Formula; Case; Method; Remark; Result
non-crystalline Ga-Zn oxide of metal composition Ga:Zn = 1:2; "O atom (neighbours Zn at 1.89 Å (which has 3 O), Zn at 2.01 Å (4 O), Zn at 2.07 Å (4 O), Ga at 2.08 Å (4 O); 2.62 Å from the defect) at an O vacancy (charge +1; the missing O was bonded to 1 Ga and 3 Zn; nearest metals Ga at 1.9 Å, Zn at 2.2 Å, Zn at 2.3 Å, Zn at 2.5 Å and Zn at 3.5 Å)"; DFT (r2SCAN); "a learned potential made the glass; it may ionize in a larger cell; this form is never the stable one in HSE06"; "net s spin on the atom (in its PAW sphere) 0.012 electrons; net p spin on the atom (in its PAW sphere) 0.043 electrons"
amorphous InGaZnO₄ with a low mass density of 4.75 g cm⁻³; "In atom (neighbours O at 2.01, 2.05, 2.10, 2.14 and 2.49 Å; nearest metal Zn at 2.91 Å; 2.79 Å from the defect) at interstitial H (charge 0; as H on metal; nearest metals In at 2.3 Å, In at 2.5 Å, In at 2.6 Å, Ga at 2.7 Å and In at 2.8 Å)"; LAK on r2SCAN geometries; "a learned potential made the glass; the structure isn't a minimum in HSE06; this form is never the stable one in HSE06"; "net s spin on the atom (in its PAW sphere) -0.002 electrons; net p spin on the atom (in its PAW sphere) -0.003 electrons; net d spin on the atom (in its PAW sphere) -0.001 electrons"
non-crystalline In-Zn oxide of metal composition In:Zn = 1:3; "O atom (neighbours Zn at 1.90 Å (which has 4 O), Zn at 1.92 Å (3 O), Zn at 2.13 Å (5 O), Zn at 2.16 Å (5 O); 3.42 Å from the defect) at an O vacancy (charge +1; the missing O was bonded to 1 In and 3 Zn; nearest metals Zn at 1.8 Å, Zn at 2.0 Å, Zn at 2.4 Å, In at 2.6 Å and Zn at 3.1 Å)"; HSE06 on r2SCAN geometries; "a learned potential made the glass; it may ionize in a larger cell; this form is never the stable one in HSE06"; "net s spin on the atom (in its PAW sphere) 0.003 electrons; net p spin on the atom (in its PAW sphere) 0.032 electrons"
a-In–Ga–Zn–O with cation ratio In:Ga:Zn = 1:1:2; "Zn atom (neighbours O at 1.87, 1.90 and 1.93 Å; nearest metal Ga at 2.86 Å; 1.94 Å from the defect) at an O vacancy (charge +1; the missing O was bonded to 2 In and 2 Zn; nearest metals Zn at 1.9 Å, In at 2.0 Å, In at 2.5 Å, Zn at 3.0 Å and Ga at 3.4 Å)"; DFT (r2SCAN); "a learned potential made the glass; this form is never the stable one in HSE06"; "net s spin on the atom (in its PAW sphere) 0.006 electrons; net p spin on the atom (in its PAW sphere) 0.023 electrons; net d spin on the atom (in its PAW sphere) 0.014 electrons"
amorphous Ga-Zn oxide (Ga:Zn = 1:5); "Zn atom (neighbours O at 1.92, 1.97 and 2.00 Å; nearest metal Zn at 2.91 Å; 2.0 Å from the defect) at an O vacancy (charge +1; the missing O was bonded to 4 Zn; nearest metals Zn at 1.5 Å, Zn at 2.0 Å, Zn at 2.0 Å, Zn at 2.9 Å and Zn at 3.5 Å)"; LAK on r2SCAN geometries; "a learned potential made the glass; this form is never the stable one in HSE06"; "net s spin on the atom (in its PAW sphere) 0.036 electrons; net p spin on the atom (in its PAW sphere) 0.045 electrons; net d spin on the atom (in its PAW sphere) 0.008 electrons"
non-crystalline In-Ga oxide of metal composition In:Ga = 1:5; "Ga atom (neighbours O at 1.81, 1.84, 2.01 and 2.04 Å; nearest metal Ga at 2.82 Å; 3.49 Å from the defect) at an O vacancy (charge +1; the missing O was bonded to 3 Ga; nearest metals Ga at 1.5 Å, Ga at 1.9 Å, Ga at 2.1 Å, Ga at 3.2 Å and Ga at 3.5 Å)"; DFT (r2SCAN); "a learned potential made the glass; this form is never the stable one in HSE06"; "net s spin on the atom (in its PAW sphere) 0.005 electrons; net p spin on the atom (in its PAW sphere) 0.007 electrons; net d spin on the atom (in its PAW sphere) 0.002 electrons"
a-In–Ga–Zn–O with cation ratio In:Ga:Zn = 1:2:1; "H atom (neighbours Zn at 1.68 Å (which has 4 O), In at 1.82 Å (5 O); nearest O at 2.45 and 2.65 Å) at an O vacancy holding one H (charge 0; as H on metal; the missing O was bonded to 1 In, 1 Ga and 1 Zn; nearest metals In at 2.0 Å, Zn at 2.1 Å, Ga at 2.5 Å, Ga at 3.2 Å and Zn at 3.5 Å)"; DFT (r2SCAN); "a learned potential made the glass; this form is never the stable one in HSE06"; net s spin on the atom (in its PAW sphere) 0.002 electrons
amorphous In-Zn oxide (In:Zn = 1:5); "Zn atom (neighbours O at 1.96, 1.98, 2.01 and 2.12 Å; H at 1.76 Å; nearest metal Zn at 2.68 Å; 1.76 Å from the defect) at interstitial H (charge 0; as H on metal; nearest metals Zn at 1.7 Å, Zn at 1.8 Å, Zn at 2.9 Å, Zn at 3.2 Å and Zn at 3.2 Å)"; DFT (r2SCAN); "a learned potential made the glass; this form is never the stable one in HSE06"; "net s spin on the atom (in its PAW sphere) -0.008 electrons; net p spin on the atom (in its PAW sphere) -0.001 electrons; net d spin on the atom (in its PAW sphere) 0.068 electrons"